PBEsol gives monoclinic CoPdSi₂ (P2₁) (+1% isotropic strain within the (100) plane) a maximum distance from Si to its first-shell neighbors of 2.994 angstrom and an out-of-plane strain normal to (100) of -1.152 %.
PBE predicts that monoclinic PdRuSi₂ (P2₁/m) (-1% isotropic strain within the (001) plane) has a maximum distance from Si to its first-shell neighbors of 3.091 angstrom and an out-of-plane strain normal to (001) of 0.820 %.
PBEsol predicts that monoclinic Ni₄GeSi₃ (P2₁) (-1.5% isotropic strain within the (001) plane) has a maximum distance from Si to its first-shell neighbors of 2.729 angstrom and an out-of-plane strain normal to (001) of 2.099 %.
PBE gives orthorhombic TiSi (titanium monosilicide) (Cmmm) (+1% strain applied along the [001] axis) a maximum distance from Si to its first-shell neighbors of 2.844 angstrom and an average lateral strain of -0.433 %.
PBEsol gives monoclinic RuNiGeSi (P2₁) (+0.5% strain applied along the [010] axis) a maximum distance from Si to its first-shell neighbors of 2.972 angstrom and an average lateral strain of -0.180 %.
PBEsol gives orthorhombic CoNi₂Si₆ (Immm) (+2% strain applied along the [100] axis) a maximum distance from Si to its first-shell neighbors of 2.334 angstrom.
PBEsol predicts that monoclinic Si₅Ge₇ (Cm) (pressurized to 3 GPa) has a maximum distance from Si to its first-shell neighbors of 2.389 angstrom and a relative volume change of -3.409 %.
PBEsol predicts that monoclinic GeSiO₄ (C2) (pressurized to 3 GPa) has a maximum distance from Si to its first-shell neighbors of 1.633 angstrom and a relative volume change of -10.78 %.
PBE predicts that MnP-type platinum silicide has a maximum distance from Si to its first-shell neighbors of 2.889 angstrom.
PBEsol gives orthorhombic HfNbTi₂Si₄ (Pmmm) a maximum distance from Si to its first-shell neighbors of 2.976 angstrom.
PBE+D3(BJ) predicts that Pt3Ni2Ge2Si3 (Cmmm) has a maximum distance from Si to its first-shell neighbors of 2.699 angstrom.
PBEsol predicts that monoclinic TaWCSi (C2/m) (+1.2% isotropic strain within the (001) plane) has a maximum distance from Si to its first-shell neighbors of 2.645 angstrom and an out-of-plane strain normal to (001) of -0.709 %.
LDA gives orthorhombic SnSi₂Ge₃ (Imm2) (-2% strain applied along the [010] axis) a maximum distance from Si to its first-shell neighbors of 2.408 angstrom and an average lateral strain of 0.425 %.
PBE+D3(BJ) gives orthorhombic silicon disulfide (+0.8% isotropic strain within the (001) plane) a maximum distance from Si to its first-shell neighbors of 2.142 angstrom and an out-of-plane strain normal to (001) of -0.007 %.
r²SCAN predicts that GeSi2O6 (C222) (-1% uniaxial strain along [100]) has a maximum distance from Si to its first-shell neighbors of 1.611 angstrom and an average lateral strain of 0.351 %.
r²SCAN predicts that Si5C4Ge (Imm2) (-1% uniaxial strain along [010]) has a maximum distance from Si to its first-shell neighbors of 1.933 angstrom and an average lateral strain of 0.227 %.
PBE predicts that monoclinic CoNi₃Si₈ (C2/m) (+1.5% isotropic strain within the (010) plane) has a maximum distance from Si to its first-shell neighbors of 2.718 angstrom and an out-of-plane strain normal to (010) of -1.155 %.
PBE predicts that MoPt2Si3 (Pmc21) has a maximum distance from Si to its first-shell neighbors of 2.732 angstrom.
PBE predicts that monoclinic Ti₂PtNiSi₄ (Pm) (+1% isotropic strain within the (010) plane) has a maximum distance from Si to its first-shell neighbors of 2.909 angstrom and an out-of-plane strain normal to (010) of -1.679 %.